r²SCAN+rVV10 gives Bi2Ca4Te [I-42d, No. 122] (remark: without LO-TO splitting) a highest phonon wavenumber at q = 0 (without LO–TO splitting) of 209 1/cm.

DFT-r2SCAN predicts that SnCa2O2Se2 [C2/m, No. 12] (remark: without LO-TO splitting) has a highest phonon wavenumber at q = 0 (without LO–TO splitting) of 564 1/cm.

DFT-r2SCAN gives BaMg2As2O8 [R-3, No. 148] (remark: without LO-TO splitting) a highest phonon wavenumber at q = 0 (without LO–TO splitting) of 909 1/cm.

DFT-r2SCAN predicts that AuNi4Sc [F-43m, No. 216] (remark: without LO-TO splitting) has a highest phonon wavenumber at q = 0 (without LO–TO splitting) of 353 1/cm.

DFT-r2SCAN gives TiBiSbO6 [P-31c, No. 163] (remark: without LO-TO splitting) a highest phonon wavenumber at q = 0 (without LO–TO splitting) of 692 1/cm.

DFT-r2SCAN predicts that Ca2OSe [P4/nmm, No. 129] (remark: has imaginary modes; without LO-TO splitting) has a highest phonon wavenumber at q = 0 (without LO–TO splitting) of 453 1/cm.

DFT-r2SCAN predicts that beta-NbON (remark: without LO-TO splitting) has a highest phonon wavenumber at q = 0 (without LO–TO splitting) of 809 1/cm.

r²SCAN+rVV10 predicts that MnLa2BaSe5 [I4/mcm, No. 140] (remark: without LO-TO splitting) has a highest phonon wavenumber at q = 0 (without LO–TO splitting) of 279 1/cm.